Computed values

When Sc2SnSb (space group R-3m) is calculated with optB86b-vdW, the density ρ is 5.50 g/cm³, the decomposition energy (negative if stable) is 124 meV atom⁻¹ and the DOS at the Fermi level is 0.44 per eV per atom.

We ran r²SCAN on tetragonal Cu3Ti2(110) surface (space group #139) and found that its vacuum work function is 4.37 eV.

When SrZrSi2O7 (space group P21/c) is calculated with diffusion Monte Carlo on cohesion (with LDA's fixed nodes, against r2SCAN), the DMC correction to E_coh is -0.04 eV per atom.

We ran r²SCAN on NiAs-type SnPt (space group #194) and found that its density ρ is 12.84 g/cm³, its decomposition energy (negative if stable) is -84 meV atom⁻¹, its cohesive energy E_c is 5.08 eV per atom and its DOS at the Fermi level is 0.34 per eV per atom. Measurements on it find a density of 13.18 g/cm³ (niggliite, nickeline group).

We ran r2SCAN+U on trigonal CoBaO2 (space group #152) (gap: HSE06, wavelength: 589, thickness: 500) and found that its theoretical Kane parameter E_p for the transition across the lowest direct bandgap is 0.00 eV.

We ran r2SCAN+rVV10 on cubic Hf3Li5Se8 (space group #212) and found that its bulk modulus B_0 is 51 GPa.

We ran AFQMC on cohesion (against r2SCAN) on thortveitite (Sc2Si2O7) (space group #12) and found that its AFQMC correction to E_coh is -0.01 eV per atom.

When orthorhombic Zr3MgO (space group #63) is calculated with r²SCAN, the G-modulus is 68 GPa and the Young's modulus E is 168 GPa.